First-principles data

Bi3O5 (P-1), electrons / HSE06+SOC / Seebeck coefficient at 300 K (doping 1e+18 per cm³) -616 μV/K / Seebeck coefficient at 300 K (doping 1e+19 per cm³) -419 μV/K / Seebeck coefficient at 300 K (doping 1e+20 per cm³) -232 μV/K / Seebeck coefficient at 300 K (doping 1e+21 per cm³) -89 μV/K
C16H14CdN6S4 (P-1), hole-type charge carriers / HSE06+SOC (remark: The holes are so heavy that they may hop rather than move in bands, which the calculation assumes) / Seebeck coefficient at 300 K (doping 1e+18 per cm³) 715 μV/K / Seebeck coefficient at 300 K (doping 1e+19 per cm³) 517 μV/K / Seebeck coefficient at 300 K (doping 1e+20 per cm³) 320 μV/K / Seebeck coefficient at 300 K (doping 1e+21 per cm³) 135 μV/K